We ran r2SCAN meta-GGA on a neutral interstitial copper atom in ZnIrF6 [R-3] (vs. pure elements, 32 atoms/cell) (remark: doubtful) and found that its formation energy is 0.4 eV.

When a neutral O interstitial in MgScZr [P4/nmm] (24-atom cell) is calculated with r2SCAN meta-GGA, the maximum atomic displacement in the host lattice is 0.043 Å.

We ran DFT-LDA on the (1 0 0) facet of Hf4Ru3Ir [I4/mmm] (thickness t = 11.4 Å) (remark: doubtful: it includes the strain energy of another functional's geometry) and found that its surface energy γ is 2.3 J m-2.

When MgAgInSe3 [Cm] is calculated with r2SCAN meta-GGA, the volume per atom is 27 Å3/atom.

We ran DFT (PBEsol) on Ca substituting for Mg in MgZr9In2 [P4/mmm] (1 in 4) and found that its substitution energy E_sub is 1.7 eV.

We ran r2SCAN meta-GGA on neutral antisite cadmium on the magnesium sublattice in MgCd2ZnO4 [P2/m] (vs. pure elements, 32 atoms/cell) and found that its formation energy is 3.6 eV.

We ran HSE06 hybrid DFT on tellurium at the selenium position (3-fold site) in Mo3Se4 [R-3] (1 out of 16) and found that its theoretical maximum gap around the Fermi energy is 1.431 eV and its theoretical energy gap between occupied and unoccupied states is 0.115 eV. In experiments on undoped Mo3Se4 (Chevrel phase, R-3), the band gap is 0 eV (a metal, no gap).

We ran PET-MAD-S 1.6 (machine-learned potential) on bismuth at the tellurium position (site 1 of 2) in Cd7S2Se3Te2 [Cm] (1 out of 6) and found that its substitution energy E_sub is 1.9 eV.

We ran r2SCAN+SOC on the (11-20) facet of Ti3WAl2C2 [P3m1] (thickness t = 4.5 Å) and found that its DOS near EF (about ±0.2 eV) is 0.650 states/eV per atom.

When the (11-20) facet of RuRh2Pd [R-3m] (thickness t = 4.0 Å) is calculated with r2SCAN+SOC, the DOS near EF (about ±0.2 eV) is 1.715 states/eV per atom.

We ran DFT (PBEsol) on chlorine at the tellurium position in Pd7SnP2Te2 [I4/mmm] (1 out of 4) and found that its substitution energy E_sub is 0.3 eV.

When a neutral gold vacancy in Hf2ZrIrAu2Al3 [Amm2] (vs. pure elements, 36 atoms/cell) is calculated with OFR2 (remark: doubtful: it includes the strain energy of another functional's geometry), the formation energy is 3.3 eV.

When the (1 1 0) facet of Sc2Zr2Ag [I4/mmm] (thickness t = 6.7 Å) is calculated with SevenNet-l3i5 (machine-learned potential), the surface energy γ is 0.8 J m-2.

When neutral antisite gallium on the copper sublattice in La2Cu2Ga [C2/m] (vs. pure elements, 35 atoms/cell) is calculated with DFT (PBEsol) (remark: doubtful: it relaxed to a cell whose proportions differ from the given one's by over 8%), the formation energy is -0.6 eV.

We ran DFT-LDA on Bi2Pd [Fm-3m] (remark: doubtful: it includes the strain energy of another functional's geometry) and found that its formation enthalpy is -0.3 eV per atom.

When the (0 0 1) facet of HfGe [Fm-3m] (thickness t = 5.4 Å) is calculated with WC (remark: doubtful: it includes the strain energy of another functional's geometry), the surface energy γ is 1.1 J m-2.

When silver at the cadmium position in Pb3CdS2Se2 [R-3m] (1 out of 4) is calculated with HSE06 hybrid DFT, the theoretical maximum gap around the Fermi energy is 0.908 eV and the theoretical energy gap between occupied and unoccupied states is 0.000 eV.

When the (11-20) facet of CoAg [P3m1] (thickness t = 8.1 Å) is calculated with r2SCAN meta-GGA, the mean nearest-neighbour distance is 2.489 Å, the film thickness measured between the outermost atomic centers is 7.258 Å and the minimum nearest-neighbour distance is 2.300 Å.

We ran MACE-MPA-0 (machine-learned potential) on the (10-10) facet of Pd5Ni [R32] (thickness t = 4.0 Å) and found that its surface energy γ is 1.6 J m-2.

We ran HSEsol on cotunnite-type MnF2 [Pnma] (remark: not the ground state) and found that its net magnetic moment μ is 1.7 μB per atom.

When Ba2TiNbO6 [Fm-3m] is calculated with DFT (PBEsol), the DOS near EF (about ±0.4 eV) is 0.215 states/eV per atom.

When silicon at the gallium position in Ir2ZnGa [Fm-3m] (1 out of 8) is calculated with r2SCAN meta-GGA, the DOS near EF (about ±0.4 eV) is 0.244 states/eV per atom.

When AgSbSe3 [C2/m] is calculated with r2SCAN+D3(BJ) (remark: doubtful: it includes the strain energy of another functional's geometry), the formation enthalpy is -0.1 eV per atom.

When SrCa2In2Ge [Cmcm] is calculated with r2SCAN meta-GGA, the DOS near EF (about ±0.4 eV) is 0.416 states/eV per atom.